{"formula": "HfPdTe4", "sg": "P-3m1", "case": "I substituting for Te (ITe) (next to 3 Pd), 1/16 substitution", "xc": "OFR2", "near-Fermi-level density of states (DOS, window half-width ≈ 0.4 eV) [states/eV per atom]": 0.466}
{"formula": "K2MnH6", "sg": "Fm-3m", "xc": "DFT (r2SCAN)", "magnetic moment per atom [μ_B/atom]": 0.33}
{"formula": "CaMoSiO5", "sg": "C2/c", "case": "Al substituting for Si, 1 in 4", "xc": "DFT (r2SCAN)", "energy of substitution [eV]": -0.16}
{"formula": "(110)-oriented FeIr4Zn surface", "sg": "P4/mmm", "case": "film thickness 7.6 Å", "xc": "DFT (r2SCAN)", "remark": "not the ground state; doubtful", "specific surface energy [J m-2]": 2.68}
{"formula": "(110)-oriented HfN2Sc surface", "sg": "P4/mmm", "case": "film thickness 4.5 Å", "xc": "DFT-PBEsol", "specific surface energy [J m-2]": 1.68}
{"formula": "O4PdS", "sg": "C2/c", "case": "H substituting for O (HO) (site 2 of 2), 1/32 substitution", "xc": "DD-RSH-CAM", "calculated E_gap (HOMO-LUMO) [eV]": 4.291, "total magnetization of the cell [Bohr magnetons]": 1, "maximum spin magnetic moment on a single atom [Bohr magnetons]": 0.796}
{"formula": "BaIrSO", "sg": "P21/m", "xc": "DFT-PBEsol", "near-Fermi-level density of states (DOS, window half-width ≈ 0.4 eV) [states/eV per atom]": 0.362, "Γ-point frequency of the computational cell's topmost phonon branch [cm^-1]": 539.0}
{"formula": "Mg3Pd4In2", "sg": "P-3m1", "case": "neutral In vacancy, 36-atom cell", "xc": "DFT (r2SCAN)", "near-Fermi-level density of states (DOS, window half-width ≈ 0.4 eV) [states/eV per atom]": 0.344}
{"formula": "Al2NbPt3", "sg": "P4/mmm", "xc": "DFT-PBEsol", "cell volume per atom [Å3/atom]": 14.8}
{"formula": "delta-Al3Ni2", "sg": "P-3m1", "case": "Pb substituting for Al (PbAl) (11-fold site), 1/18 substitution", "xc": "r2SCAN+SOC", "near-Fermi-level density of states (DOS, window half-width ≈ 0.4 eV) [states/eV per atom]": 0.257}
{"formula": "CuIn2S2Se2", "sg": "C2", "case": "neutral missing S atom (VS), 35 atoms per supercell", "xc": "DFT (LDA)", "near-Fermi-level density of states (DOS, window half-width ≈ 0.4 eV) [states/eV per atom]": 0.550}
{"formula": "(110)-oriented CoCuNiTi surface", "sg": "P4mm", "case": "film thickness 4.2 Å", "xc": "DFT-PBEsol", "remark": "doubtful", "magnetic moment per atom [μ_B/atom]": 0.04}